La2Au4AgGa3 [C222], Li_Au (site 2 of 3), 1 in 12
functional: DFT-HSE06
density of states within about 0.4 eV of the Fermi level: 0.479 states/eV per atom

TlPtAsO6 [P312], (11-20) slab, 7.6 Å film
functional: DFT (LDA)
ionization energy: 6.92 eV

In8Al [I4/mmm], (100) surface, 5.1 Å film
functional: DFT (LDA)
density of states within about 0.2 eV of the Fermi level: 0.612 states/eV per atom

V5Se4 [I4/m], (110) slab, 6.5 Å film
functional: DFT-PBEsol
work function: 3.72 eV

Ag2ZnIn [I4/mmm], Cd substituting for Ag, 1 in 16
functional: DFT-r2SCAN
density of states within about 0.4 eV of the Fermi level: 0.297 states/eV per atom

CoCu [R-3m]
functional: PET-OMat-S (machine-learned potential)
bulk modulus: 166 GPa

Mg10SeSTe8 [C222]
functional: DFT-HSE06
volume: 31.6 Å³ per atom

Y2Ge3N4O3 [P-42_1m]
functional: HSEsol
electron effective mass: 0.49 electron masses

Fe3ZnC [Pm-3m], neutral Fe vacancy, 35-atom cell, from the pure elements
functional: DFT-r2SCAN
formation energy: 0.90 eV

IrSn [P-3m1], Al_Sn, 1 in 18
functional: DFT-r2SCAN
lattice constant a: 3.964 Å
lattice constant c: 5.647 Å
mean distance from the doped site to its 6 nearest neighbours: 2.577 Å
change in volume per atom: -1.029 %

TiMn2S6 [C2/m], freestanding sheet, 1 layer
functional: DFT (LDA)
density of states within about 0.2 eV of the Fermi level: 0.345 states/eV per atom
spin polarisation near the Fermi level: -33.58 %
largest spin moment on one atom: 2.666 μB

Sn8Ge7Si [P1], Al substituting for Sn (site 3 of 8), 1 in 16
functional: vdW-DF-cx
remark: doubtful: it includes the strain energy of another functional's geometry
substitution energy: -0.09 eV

La3ScZn4 [P4/mmm], Ti_Sc, 1 in 4
functional: PET-OMAD-S (machine-learned potential)
substitution energy: 0.45 eV

NiGe2 (nickel digermanide) [Fm-3m], (111) slab, 13.1 Å film
functional: GAM
remark: doubtful: it includes the strain energy of another functional's geometry
surface energy: 0.56 J/m²

IrGe2 [C2/m], neutral v_Ge (4-fold site), 36-atom cell, Ge-rich
functional: PET-MAD-S 1.6 (machine-learned potential)
formation energy: 1.15 eV

Sr2Au [Pnnm], neutral v_Au, 24-atom cell, Au-rich
functional: DFT-HSE06
remark: doubtful: it includes the strain energy of another functional's geometry
formation energy: 1.53 eV

indium antimonide-IV [Cmcm]
functional: BEEF-vdW
density of states within about 0.4 eV of the Fermi level: 0.357 states/eV per atom

PtAl4Si [R-3m], (10-10) surface, 6.1 Å film
functional: DFT-HSE06
density of states within about 0.2 eV of the Fermi level: 0.297 states/eV per atom

CaLa2ZrO6 [R-3], (11-20) surface, 11.9 Å film
functional: DFT-HSE06
surface energy: 0.93 J/m²

Ca4BiTe2Br [I4/mmm]
functional: DD-r²SCANH
calculated widest gap near the Fermi level: 2.247 eV
calculated gap between filled and empty levels: 2.247 eV

Sr2Cu4GaSn3 [P-4m2], neutral v_Sn (4-fold site), 30-atom cell
functional: DFT-r2SCAN
density of states within about 0.4 eV of the Fermi level: 0.430 states/eV per atom

PdCo3SiGe3 [Cm], (010) slab, 5.4 Å film
functional: HSE12s
density of states within about 0.2 eV of the Fermi level: 0.277 states/eV per atom

Pt2Al3 [P-3m1], (11-20) slab, 4.2 Å film
functional: DFT-r2SCAN
surface energy: 1.59 J/m²

HfMoSb [I4/mmm]
functional: optB88-vdW
density of states within about 0.4 eV of the Fermi level: 0.352 states/eV per atom

Ti3Ta3V2C4 [P3m1], Mo_Ta (site 2 of 3), 1 in 12
functional: DFT-PBEsol
density of states within about 0.4 eV of the Fermi level: 0.726 states/eV per atom
spin polarisation near the Fermi level: 11.07 %
net spin moment of the cell: 10.83 μB
largest spin moment on one atom: 1.302 μB

MgLaRhGe2 [I-4m2]
functional: HISS
density of states within about 0.4 eV of the Fermi level: 0.329 states/eV per atom

Cs2Sr2AsBi [P4mm], Ge substituting for Bi, 1 in 4
functional: vdW-DF-cx
remark: doubtful: it includes the strain energy of another functional's geometry
substitution energy: 1.79 eV

Hf2Al [P6_3/mmc]
functional: DFT-r2SCAN
formation energy: -0.31 eV per atom

Zr2AlSi2 [Immm], (100) slab, 5.8 Å film
functional: r²SCAN+SOC
density of states within about 0.2 eV of the Fermi level: 0.697 states/eV per atom

HBiSe2O6, neutral v_Se (site 1 of 2) in a sheet, 30-atom cell
functional: DFT-PBEsol
net spin moment of the cell: 2 μB
largest spin moment on one atom: 0.618 μB

La2MnPd3Sb4 [C222], Sn_Sb (site 2 of 3), 1 in 12
functional: DFT-PBEsol
remark: not the ground state
lattice constant a: 6.406 Å
lattice constant b: 6.423 Å
lattice constant c: 10.81 Å
mean distance from the doped site to its 4 nearest neighbours: 2.675 Å
change in volume per atom: -0.284 %

In2AlP3 [Cmc2_1], (110) slab, 11.9 Å film
functional: r²SCAN+SOC
remark: doubtful: it includes the strain energy of another functional's geometry
surface energy: 0.70 J/m²